monoclinic SrMnGa2O6 (strontium manganese gallium oxide) (P2_1/c) / r²SCAN+U / theoretical energy gap: 2.36 eV
Li3ScP2 (Ia-3), no spin / DFT (r2SCAN) / density ρ: 1.95 g cm⁻³
BaBiSnF7 (P212121) / DFT (r2SCAN) / theoretical energy gap: 4.46 eV
hexagonal CrFeAs (chromium iron arsenide) (P-62m) / DFT (r2SCAN) / volume: 14.5 A^3/atom
cubic Ba2Sn intermetallic (Fm-3m) / DFT (r2SCAN) / net magnetization: 0.00 μB per atom
Li2Pt5Al (Immm) / DFT (r2SCAN) / volume: 14.1 A^3/atom
tetragonal WBeB (tungsten beryllium boride) (I4_1md) / DFT (r2SCAN) / bulk modulus B: 285 GPa
tetragonal CoGeS3 (P4_2/mnm) / DFT (r2SCAN) / density ρ: 3.43 g cm⁻³ / energy above the convex hull of competing phases: 26 meV atom⁻¹ / cohesive energy per atom: 3.93 eV atom⁻¹